Computed values

Q: What does DFT-r2SCAN give for cobalt disilicide (space group Fm-3m, cubic) (fluorite structure, (110)[1-10] shear, other stress components relaxed) (remark: past the first instability in r2SCAN)?
A: The interatomic distance of the Si-Si neighbours stretched most by the load at 42% strain in shear is 3.401 Å, the interatomic distance of the Si-Si neighbours stretched most by the load at 45.5% strain in shear is 3.471 Å, the interatomic distance of the Si-Si neighbours stretched most by the load at 49% strain in shear is 3.538 Å, the interatomic distance of the Si-Si neighbours stretched most by the load at 50.5% strain in shear is 3.571 Å, the interatomic distance of the Si-Si neighbours stretched most by the load at 52.5% strain in shear is 3.611 Å and the interatomic distance of the Si-Si neighbours stretched most by the load at 56% strain in shear is 3.684 Å.